Calculated properties

o-hafnium oxide (Pca2₁, orthorhombic), Sr_Hf-F_O associate, charge 0, spin 1/2, on the O site with 3 Hf at a mean 2.10 Å, about C1 symmetry, nucleus: F with 2 Hf at 2.09 to 2.18 Å and 1 Sr at 2.44 Å, part of the defect, 3.4 Å from the atom with the most spin
functional: HSE06
remark: this charge is never the stable one; the electron may be partly the host's own; in a test radical the isotropic part was over 25% off the all-electron value
isotropic ¹⁹F hyperfine coupling constant: -0.32 MHz
¹⁹F axial hyperfine parameter (A∥ − a_iso)/2: 1.28 MHz